Simulation summary

At the PET-MAD-S 1.6 (machine-learned potential) level, orthorhombic tungsten diphosphide ((001) biaxial strain, ε∥ = +2.4%, ε⊥ = 0) shows a strain energy per atom of 21.88 meV/atom and a ⟨σ∥⟩ (tension positive) of 9.601 GPa. According to PET-OMat-S (machine-learned potential), Sc2In2GaN5 (R3m) (+2% uniaxial strain along [0001]) has a strain energy per atom of 4.749 meV/atom and an applied uniaxial stress (σ > 0 for tension) of 6.554 GPa. At the r²SCAN level, Al1 In2 P2 Sb1 (I-4m2, No. 119) ((001) biaxial strain, ε∥ = +1.5%, ε⊥ = 0) shows a strain energy per atom of 5.231 meV/atom and a ⟨σ∥⟩ (tension positive) of 2.052 GPa. At the r²SCAN level, Pd1 Pt1 Si2 (Pmn21, No. 31) ([100] axis strained by -4.5%, remaining dimensions unchanged) (remark: doubtful) shows a strain energy per atom of 22.57 meV/atom. At the rigid-ion Morse (force field) level, CaNiSi2O6 clinopyroxene ([001] axis strained by +2%, remaining dimensions unchanged) shows a strain energy per atom of 3.199 meV/atom and an applied uniaxial stress (σ > 0 for tension) of 4.520 GPa. According to PET-MAD-S 1.6 (machine-learned potential), Au1 Ga1 In2 P4 (Pmm2, No. 25) (biaxially strained by -1.2% in the (100) plane) has a strain energy per atom of 2.463 meV/atom and a ⟨σ∥⟩ (tension positive) of -1.411 GPa. According to PET-OMAD-S+D3(BJ) (machine-learned potential), Ta2O5 (Pmm2) (-2% biaxial strain in the (001) plane) has a strain energy per atom of 11.25 meV/atom and a ⟨σ∥⟩ (tension positive) of -7.408 GPa. At the PET-OMAD-S (machine-learned potential) level, Hf3 Nb1 O8 (Pmm2, No. 25) ([001] axis strained by -2.25%, remaining dimensions unchanged) shows a strain energy per atom of 5.871 meV/atom and an applied uniaxial stress (σ > 0 for tension) of -8.222 GPa. According to GGA-PBE, Ga1 In1 P1 Sb1 (Pmm2, No. 25) (biaxially strained by -0.8% in the (001) plane) has a strain energy per atom of 0.966 meV/atom and a ⟨σ∥⟩ (tension positive) of -0.659 GPa. At the DFT-LDA level, alpha-stannous selenide (Pnma, No. 62) (biaxially strained by -1.2% in the (100) plane) shows a strain energy per atom of 2.310 meV/atom and a ⟨σ∥⟩ (tension positive) of -1.236 GPa. At the PET-OMat-S (machine-learned potential) level, Al6 Ni2 Pt1 Rh3 (P4mm, No. 99) (biaxially strained by -0.75% in the (001) plane) shows a strain energy per atom of 0.705 meV/atom and a ⟨σ∥⟩ (tension positive) of -1.171 GPa. At the AM05 level, ideal β-cristobalite germanium(IV) oxide ((110) biaxial strain, ε∥ = +2%, ε⊥ = 0) shows a strain energy per atom of 12.50 meV/atom and a ⟨σ∥⟩ (tension positive) of 4.428 GPa. At the PET-OMat-S (machine-learned potential) level, Fe1 Ni1 (P4/nmm, No. 129) (biaxially strained by +2% in the (110) plane) shows a strain energy per atom of 2.693 meV/atom and a ⟨σ∥⟩ (tension positive) of 1.866 GPa. At the GFN1-xTB (tight binding) level, wurtzite SiGe (P63mc) (-4.5% uniaxial strain along [11-20]) shows a strain energy per atom of 17.76 meV/atom and an applied uniaxial stress (σ > 0 for tension) of -5.604 GPa. According to GGA-PBE, ordered W0.375Mo0.625N (P3m1, No. 156) ((0001) biaxial strain, ε∥ = +3%, ε⊥ = 0) has a strain energy per atom of 36.82 meV/atom and a ⟨σ∥⟩ (tension positive) of 18.82 GPa. At the PET-OMat-S (machine-learned potential) level, Ge1 Mo1 O5 (Pmn21, No. 31) (uniaxial [010] strain of +1.5%) shows a strain energy per atom of 2.771 meV/atom and an applied uniaxial stress (σ > 0 for tension) of 4.726 GPa.